* rhombohedral Pt3NiK2O6 [No. 166]: r2SCAN+U net magnetic moment μ 0.33 μB per atom
* monoclinic Fe4Y3Ge4 [No. 12]: DFT (r2SCAN) maximum integrated spin magnetization within an atomic sphere 2.77 Bohr magnetons
* monoclinic CuRb5Cl6 [No. 12]: r2SCAN+rVV10 m_e* at 3° from [10−1] 0.40 m₀, m_e* at 3° from [101] 0.54 m₀, effective electron mass in the b direction 0.55 m₀
* tetragonal BiLaCa [No. 139]: r2SCAN+rVV10 avg. Bader charge (Ca) 1.37 e, avg. Bader charge (La) 0.53 e, avg. Bader charge (Bi) -1.90 e